Within r2SCAN meta-GGA, the Mössbauer hyperfine parameters of 99Ru in Al$_{3}$La$_{2}$Ru (#166) is found to have an isomer shift at Ru nuclei with respect to a metallic Ru absorber of -0.36 mm/s, an eQV_zz(Ru) of 0.24 mm/s, a Ru-site V$_{zz}$ of 3.10 ×10²¹ V/m² and a (V$_{xx}$ − V$_{yy}$)/V$_{zz}$ at the Ru site of 0.00.

Within r2SCAN meta-GGA, the Mössbauer hyperfine parameters of 99Ru in PdRu$_{2}$Sc$_{8}$ (#44) is found to have an isomer shift at Ru nuclei with respect to a metallic Ru absorber of 0.19 mm/s, an eQV_zz(Ru) of 0.82 mm/s, a Ru-site V$_{zz}$ of 10.6 ×10²¹ V/m² and a (V$_{xx}$ − V$_{yy}$)/V$_{zz}$ at the Ru site of 0.23.

Within r2SCAN meta-GGA, the 99Ru Mössbauer spectrum of MgCoRuSn (F-43m) is found to have an isomer shift at Ru nuclei with respect to a metallic Ru absorber of -0.55 mm/s, an eQV_zz(Ru) of -0.02 mm/s, a Ru-site V$_{zz}$ of -0.32 ×10²¹ V/m² and a (V$_{xx}$ − V$_{yy}$)/V$_{zz}$ at the Ru site of 0.00.

The Mössbauer hyperfine parameters of 99Ru in Ca$_{4}$Ru (#72) was studied in r2SCAN+rVV10, where its isomer shift at Ru nuclei with respect to a metallic Ru absorber equals -0.08 mm/s, its eQV_zz(Ru) equals -0.87 mm/s, its Ru-site V$_{zz}$ equals -11.2 ×10²¹ V/m² and its (V$_{xx}$ − V$_{yy}$)/V$_{zz}$ at the Ru site equals 0.01.

The Mössbauer hyperfine parameters of 99Ru in Ba$_{6}$Cl$_{2}$O$_{12}$PtRu$_{2}$ (#164) was studied in r2SCAN meta-GGA, where its isomer shift at Ru nuclei with respect to a metallic Ru absorber equals 0.05 mm/s, its eQV_zz(Ru) equals 0.01 mm/s, its Ru-site V$_{zz}$ equals 0.105 ×10²¹ V/m² and its (V$_{xx}$ − V$_{yy}$)/V$_{zz}$ at the Ru site equals 0.99.

Within r2SCAN meta-GGA, the Mössbauer hyperfine parameters of 99Ru in CrRu$_{2}$Sb (#225) is found to have an isomer shift at Ru nuclei with respect to a metallic Ru absorber of -0.60 mm/s, an eQV_zz(Ru) of 0.11 mm/s, a Ru-site V$_{zz}$ of 1.40 ×10²¹ V/m² and a (V$_{xx}$ − V$_{yy}$)/V$_{zz}$ at the Ru site of 0.00.

The Mössbauer hyperfine parameters of 99Ru in MnRu$_{2}$Si (#123) was studied in r2SCAN meta-GGA, where its isomer shift at Ru nuclei with respect to a metallic Ru absorber equals -0.32 mm/s, its eQV_zz(Ru) equals -0.13 mm/s, its Ru-site V$_{zz}$ equals -1.62 ×10²¹ V/m² and its (V$_{xx}$ − V$_{yy}$)/V$_{zz}$ at the Ru site equals 0.03.

Within r2SCAN meta-GGA, the Mössbauer hyperfine parameters of 99Ru in PRhRu (#216) is found to have an isomer shift at Ru nuclei with respect to a metallic Ru absorber of -0.51 mm/s and an eQV_zz(Ru) of 0.00 mm/s.

The 99Ru Mössbauer spectrum of Ru2PtGa3 (Cmmm) was studied in r2SCAN meta-GGA, where its isomer shift at Ru nuclei with respect to a metallic Ru absorber equals -0.66 mm/s, its eQV_zz(Ru) equals 0.02 mm/s, its Ru-site V$_{zz}$ equals 0.27 ×10²¹ V/m² and its (V$_{xx}$ − V$_{yy}$)/V$_{zz}$ at the Ru site equals 0.32.

Within r2SCAN+rVV10, the Mössbauer hyperfine parameters of 99Ru in Ca$_{6}$RuSb$_{2}$ (#189) is found to have an isomer shift at Ru nuclei with respect to a metallic Ru absorber of -0.12 mm/s, an eQV_zz(Ru) of 0.61 mm/s, a Ru-site V$_{zz}$ of 7.92 ×10²¹ V/m² and a (V$_{xx}$ − V$_{yy}$)/V$_{zz}$ at the Ru site of 0.00.

Within r2SCAN meta-GGA, the Mössbauer hyperfine parameters of 99Ru in Cr$_{2}$RuV$_{3}$ (#123) is found to have an isomer shift at Ru nuclei with respect to a metallic Ru absorber of 0.14 mm/s, an eQV_zz(Ru) of -0.16 mm/s, a Ru-site V$_{zz}$ of -2.10 ×10²¹ V/m² and a (V$_{xx}$ − V$_{yy}$)/V$_{zz}$ at the Ru site of 0.00.

Within r2SCAN meta-GGA, the Mössbauer hyperfine parameters of 99Ru in MgRuSi$_{4}$ (#140) is found to have an isomer shift at Ru nuclei with respect to a metallic Ru absorber of -0.22 mm/s, an eQV_zz(Ru) of 0.16 mm/s, a Ru-site V$_{zz}$ of 2.06 ×10²¹ V/m² and a (V$_{xx}$ − V$_{yy}$)/V$_{zz}$ at the Ru site of 0.00.

The Mössbauer hyperfine parameters of 99Ru in Cl$_{7}$Na$_{3}$Ru (#8) was studied in r2SCAN+rVV10, where its isomer shift at Ru nuclei with respect to a metallic Ru absorber equals -0.39 mm/s, its eQV_zz(Ru) equals 1.54 mm/s, its Ru-site V$_{zz}$ equals 19.9 ×10²¹ V/m² and its (V$_{xx}$ − V$_{yy}$)/V$_{zz}$ at the Ru site equals 0.23.

Within r2SCAN meta-GGA, the Mössbauer hyperfine parameters of 99Ru in Al$_{4}$Pd$_{3}$Ru (#123) is found to have an isomer shift at Ru nuclei with respect to a metallic Ru absorber of -0.44 mm/s, an eQV_zz(Ru) of 0.41 mm/s, a Ru-site V$_{zz}$ of 5.23 ×10²¹ V/m² and a (V$_{xx}$ − V$_{yy}$)/V$_{zz}$ at the Ru site of 0.00.

The 99Ru Mössbauer spectrum of Mg2RuH4 (Cmcm) was studied in r2SCAN meta-GGA, where its isomer shift at Ru nuclei with respect to a metallic Ru absorber equals -0.30 mm/s, its eQV_zz(Ru) equals -0.24 mm/s, its Ru-site V$_{zz}$ equals -3.09 ×10²¹ V/m² and its (V$_{xx}$ − V$_{yy}$)/V$_{zz}$ at the Ru site equals 0.82.

Within r2SCAN meta-GGA, the 99Ru Mössbauer spectrum of La3Ru2B2N3 (I4/mmm) is found to have an isomer shift at Ru nuclei with respect to a metallic Ru absorber of -0.03 mm/s, an eQV_zz(Ru) of 0.70 mm/s, a Ru-site V$_{zz}$ of 8.99 ×10²¹ V/m² and a (V$_{xx}$ − V$_{yy}$)/V$_{zz}$ at the Ru site of 0.00.

The 99Ru nuclear gamma resonance (NGR) spectrum of monoclinic BaNiRuO6 (C2) was studied in r2SCAN meta-GGA, where its isomer shift at Ru nuclei with respect to a metallic Ru absorber equals 0.49 mm/s, its eQV_zz(Ru) equals -1.22 mm/s, its Ru-site V$_{zz}$ equals -15.8 ×10²¹ V/m² and its (V$_{xx}$ − V$_{yy}$)/V$_{zz}$ at the Ru site equals 0.33.

The 99Ru Mössbauer spectrum of TaVMoRu (P4mm) was studied in r2SCAN meta-GGA, where its isomer shift at Ru nuclei with respect to a metallic Ru absorber equals -0.01 mm/s, its eQV_zz(Ru) equals -0.39 mm/s, its Ru-site V$_{zz}$ equals -5.00 ×10²¹ V/m² and its (V$_{xx}$ − V$_{yy}$)/V$_{zz}$ at the Ru site equals 0.00.

The Mössbauer hyperfine parameters of 99Ru in Hf$_{2}$RuZr (#123) was studied in r2SCAN meta-GGA, where its isomer shift at Ru nuclei with respect to a metallic Ru absorber equals -0.06 mm/s, its eQV_zz(Ru) equals -0.08 mm/s, its Ru-site V$_{zz}$ equals -0.97 ×10²¹ V/m² and its (V$_{xx}$ − V$_{yy}$)/V$_{zz}$ at the Ru site equals 0.00.

Within r2SCAN+rVV10, the Mössbauer hyperfine parameters of 99Ru in BiLa$_{3}$Ru (#62) is found to have an isomer shift at Ru nuclei with respect to a metallic Ru absorber of 0.33 mm/s, an eQV_zz(Ru) of 0.85 mm/s, a Ru-site V$_{zz}$ of 11.0 ×10²¹ V/m² and a (V$_{xx}$ − V$_{yy}$)/V$_{zz}$ at the Ru site of 0.67.

Within r2SCAN meta-GGA, the Mössbauer hyperfine parameters of 99Ru in Ba$_{2}$N$_{3}$Ru (#64) is found to have an isomer shift at Ru nuclei with respect to a metallic Ru absorber of 0.19 mm/s, an eQV_zz(Ru) of -0.46 mm/s, a Ru-site V$_{zz}$ of -5.88 ×10²¹ V/m² and a (V$_{xx}$ − V$_{yy}$)/V$_{zz}$ at the Ru site of 0.80.

Within r2SCAN meta-GGA, the Mössbauer hyperfine parameters of 99Ru in Ga$_{8}$RuSc$_{2}$ (#123) is found to have an isomer shift at Ru nuclei with respect to a metallic Ru absorber of -0.35 mm/s and an eQV_zz(Ru) of -0.04 mm/s.

The 99Ru Mössbauer spectrum of Nb3RuB7 (Cmcm) was studied in r2SCAN meta-GGA, where its isomer shift at Ru nuclei with respect to a metallic Ru absorber equals -0.27 mm/s, its eQV_zz(Ru) equals -0.28 mm/s, its Ru-site V$_{zz}$ equals -3.59 ×10²¹ V/m² and its (V$_{xx}$ − V$_{yy}$)/V$_{zz}$ at the Ru site equals 0.89.

Within r2SCAN meta-GGA, the Mössbauer hyperfine parameters of 99Ru in CuRuScZr (#99) is found to have an isomer shift at Ru nuclei with respect to a metallic Ru absorber of 0.00 mm/s, an eQV_zz(Ru) of 0.25 mm/s, a Ru-site V$_{zz}$ of 3.23 ×10²¹ V/m² and a (V$_{xx}$ − V$_{yy}$)/V$_{zz}$ at the Ru site of 0.00.